Simulation summary

- 3C-SiC in F-43m, tungsten substituting for silicon, M_tot = 1 μ_B at q = +1, M_tot = 2 μ_B at q = 0: HSE (remark: such values missed their lab check) emission bandwidth at 0 K for hole capture by a center of charge 0 0.39 eV
- amorphous In-Ga oxide (In:Ga = 1:1), O atom (bonded to 3 In and 1 Ga; 2.62 Å from the defect) at interstitial H (charge -1; as H on metal; nearest metals Ga at 1.5 Å, In at 2.0 Å, In at 2.8 Å, Ga at 3.1 Å and In at 3.5 Å): LAK on r2SCAN geometries (remark: such values missed their lab check; a learned potential made the glass; usually not the lowest form at this charge; the sign means little, as η is near 1) ¹⁷O NMR quadrupolar coupling parameter C_Q -3.23 MHz